At the DFT (r2SCAN) level, Pb_Al (site 2 of 2) in InAl3 [I4/mmm] (sublattice concentration 1/24) shows a density of states N(E) averaged over approximately E_F ± 0.4 eV of 0.407 states/eV per atom.

According to DFT (PBE), a (11-20)-oriented surface of Pb3GeSn2 [P3m1] (slab thickness = 7.1 Å) has an ionization potential of 4.12 eV.

According to PBE+D3(BJ), a neutral Al vacancy (site 2 of 3) in InAl3O6 [R3] (40-atom cell) has a calculated maximum bandgap in the neighbourhood of the Fermi energy of 3.207 eV and a calculated E_LUMO − E_HOMO of 0.000 eV.

According to PET-OMAD-S (machine-learned potential), a (11-20)-oriented surface of GeSiCSn [R3m] (slab thickness = 5.6 Å) has a surface energy per unit area of 1.23 J/m2.

At the DFT (r2SCAN) level, a (11-20)-oriented surface of Cd5S4Se [R3m] (slab thickness = 6.2 Å) shows an avg. NN distance r_NN of 2.499 Å, a slab thickness between the outermost nuclei of 4.731 Å and a minimum atomic pair distance r_min of 2.461 Å.

At the DFT (PBE) level, neutral V_Sb in Ga4Sb3P [P-43m] (32-atom supercell, referenced to the pure elements) shows a defect formation energy of 2.44 eV.

At the WC level, Pd_Pt in NiPtCo [P4/nmm] (dopant: Pd, 25%) shows a density of states N(E) averaged over approximately E_F ± 0.4 eV of 1.239 states/eV per atom, a spin polarisation in the vicinity of the Fermi level of -54.63 %, a net magnetic moment of the simulation cell (spin only) of 10.73 μ_B and a maximum local spin moment of 1.758 μ_B.

According to revPBE+D3(BJ), the (001) surface of rock-salt LiBr [Fm-3m] (8.1 Å film) has an ionization potential of 6.73 eV.